DFT-r2SCAN gives SnNi6Sc12 in Im-3 (remark: the magnetic order is undecided) a magnetic moment per atom of 0.08 μB per atom.
DFT-r2SCAN gives Ni7Th2 in R-3m (remark: the magnetic order is undecided) a magnetic moment per atom of 0.08 μB per atom.
r²SCAN+rVV10 gives chalcopyrite AgInS2 in I-42d a magnetic moment per atom of 0.00 μB per atom.
HSEsol predicts that Bi12GeO20 in I23 has a magnetic moment per atom of 0.00 μB per atom.